r²SCAN+rVV10 predicts that Ta12V4InSe7 (P4mm, no. 99) has a formation energy from the elements of -0.41 eV atom⁻¹.
r²SCAN+rVV10 predicts that KBaPdTaO6 (R3m) has a formation energy from the elements of -2.35 eV atom⁻¹.
r²SCAN gives Mg3Ga9As11 (R3m, no. 160) a formation energy from the elements of -0.48 eV atom⁻¹.
r²SCAN+rVV10 gives Y6In2N (Fm-3m, no. 225) a formation energy from the elements of -0.78 eV atom⁻¹.
GGA-PBEsol predicts that Nb2Co21C6 (Fm-3m, no. 225) has a formation energy from the elements of -0.07 eV atom⁻¹.
HSE gives Li6BiTaO8 (P2, no. 3) a formation energy from the elements of -2.04 eV atom⁻¹.
r²SCAN gives La2Y3Ge3 (P63/mcm) a formation energy from the elements of -0.84 eV atom⁻¹.
r²SCAN predicts that MoSi62Sb (R3m, no. 160) has a formation energy from the elements of 0.06 eV atom⁻¹.
r²SCAN gives MgPd2Pt5 (I4/mmm, no. 139) a formation energy from the elements of -0.35 eV atom⁻¹.
r²SCAN predicts that CoRhGa2 (Fm-3m) (no spin) has a formation energy from the elements of -0.40 eV atom⁻¹.
r²SCAN+U+rVV10 predicts that NaAgNi2V2O8 (P-1) has a formation energy from the elements of -1.79 eV atom⁻¹.
r²SCAN gives alpha-Ca3N2 a formation energy from the elements of -0.95 eV atom⁻¹. As measured, it has a formation enthalpy of -439.3 kJ/mol (single crystal, 298 K).
r²SCAN predicts that CoS (R3m, no. 160) has a formation energy from the elements of -0.37 eV atom⁻¹. In experiments on CoS (P63/mmc), the formation enthalpy is -82.8 kJ/mol, or -0.429 eV/atom.
vdW-DF-cx gives ZrGeTe4 (Cmc21, no. 36) a formation energy from the elements of -0.53 eV atom⁻¹.
r²SCAN predicts that Tl2WO4 (Pnma) has a formation energy from the elements of -1.75 eV atom⁻¹. In the lab, Tl2WO4 (phase not stated) shows a formation enthalpy of -1159 kJ/mol (298 K).
r²SCAN gives φ-AgIn2 (I4/mcm, no. 140) a formation energy from the elements of -0.05 eV atom⁻¹.